First-principles data

Compound  Symmetry  Case  Method  Remark  Result  observed
orthorhombic C5GeSi6  Pmm2  neutral carbon vacancy (VC) (site 1 of 3), 48-atom cell, chemical potentials of the pure elements  PET-MAD-S 1.6 (machine-learned potential)  -  formation energy E_f 3.78 eV  -
Ga2AlPAs2  I-4m2  (100) surface, 5.9 Å film  PW91  doubtful: it includes the strain energy of another functional's geometry  γ_surf 0.71 J m⁻²  -
monoclinic CN4Nb3Ta2  Cm  neutral hydrogen interstitial defect (H_i), supercell size: 30 atoms  GGA-PBEsol  -  displacement d_max of the most displaced host atom 0.055 angstrom  -
double perovskite AgBr6Cs2In  Fm-3m  neutral indium vacancy (VIn), 40-atom cell, chemical potentials of the pure elements  GGA-PBEsol  doubtful  formation energy E_f 3.59 eV  -
SnGeO4  Pmn21  -  PBEsol+D3(BJ)  -  calculated E_g 0.47 eV  -
orthorhombic Al2CdO2S2  Imma  -  DFT-LDA  doubtful: it includes the strain energy of another functional's geometry  ΔE_f -1.73 eV/atom  -
cubic PdSe2(110) surface  -  8.8 Å slab  GGA-PBE  -  mean nearest-neighbour (NN) spacing 2.450 angstrom; film thickness measured between the outermost atomic centers 8.653 angstrom; shortest nearest-neighbor distance 2.364 angstrom  -
Cu  -  (001)-oriented slab, ~7 Å thick  PBE+D3(BJ)  -  E_vac − E_F 4.58 eV  -
orthorhombic HfPdSi  Pnma  germanium dopant on a silicon site (GeSi), on 1 of 8 sublattice sites  GGA-PBEsol  -  ΔE_sub 0.39 eV  -
gamma-O7Si2Y2(010) surface  -  16.2 Å slab  DFT-LDA  -  ionization potential (IP) 6.74 eV  -
monoclinic Ge4S2SeTe(010) surface  Cm  5.9 Å slab  GGA-PBE  -  electron affinity χ 4.26 eV  -
LiBiCl2Br2  Cmmm  sheet, 1 layer  r2SCAN+rVV10  -  electron affinity χ 3.50 eV  -
orthorhombic Si6Ta2W  C222  -  PW91  -  mean density of states in a window of roughly ±0.2 eV centred on E_F 0.283 states/eV per atom  -
hexagonal GeSiTi2  P-6m2  -  GGA-PBEsol  -  ⟨v_F⟩ 3.191 10⁵ m/s; Hill-averaged shear modulus G_H 44.85 GPa; aggregate Young's modulus Y (VRH) 119.3 GPa; C11 128.6 GPa; C12 92.43 GPa; C13 111.8 GPa  -
zinc-blende CdSe(110) surface  F-43m  10.7 Å slab  GGA-PBEsol  -  calculated E_g 1.21 eV  bulk CdSe (zincblende, F-43m): band gap = 1.7 eV (300 K)
TiWAl6  P4/mmm  neutral Ti vacancy, 32-atom cell  DFT-LDA  -  mean density of states in a window of roughly ±0.4 eV centred on E_F 0.420 states/eV per atom  -
trigonal HfS16Ta3Zr4  P3m1  -  PBE+D3(BJ)  -  calculated density 5.416 g cm⁻³; mean nearest-neighbour (NN) spacing 2.519 angstrom; unit cell dimension a 3.513 angstrom; cell length c 45.87 angstrom; mean nearest-neighbour (NN) distance of hafnium for a coordination number of 6 2.519 angstrom; mean nearest-neighbour (NN) distance of tantalum for a coordination number of 6 2.500 angstrom  -
monoclinic O3SSr(010) surface  P2_1/m  7.9 Å slab  vdW-DF2  -  electron affinity χ 2.38 eV  -
trigonal CdHg2SeTe2(11-20) surface  P3m1  9.2 Å slab  GGA-PBE  -  γ_surf 0.12 J m⁻²  -
hexagonal HfTi2  P-6m2  -  PBE+rVV10L  doubtful: it includes the strain energy of another functional's geometry  ΔE_f 0.09 eV/atom  -
orthorhombic CdMg2O3(010) surface  Immm  6.7 Å slab  GGA-PBE  -  ionization potential (IP) 5.05 eV  -
monoclinic AlAsInP  Pm  neutral aluminum self-interstitial (Al_i), 24-atom cell, chemical potentials of the pure elements  DFT-LDA  doubtful: it includes the strain energy of another functional's geometry  formation energy E_f 2.82 eV  -
trigonal Ga6In6SSe9Te2  P31m  -  PBE+D3(BJ)  -  ΔE_f -0.45 eV/atom  -
chalcopyrite As2SiZn  -  neutral arsenic vacancy (VAs), supercell size: 32 atoms  PBEsol+D3(BJ)  -  calculated largest eigenvalue gap in the neighborhood of the Fermi level 0.414 eV; calculated energy gap between occupied and unoccupied states 0.000 eV  undoped As2SiZn (chalcopyrite, I-42d): band gap = 1.7 eV (300 K, direct)